Simulation summary

DFT-LDA run on Pb4Cd2Se3Te3 in Cm (remark: doubtful: the gap is so narrow that the bands may be crossed or inverted) finished: computed minimum vertical band gap = 0.661 eV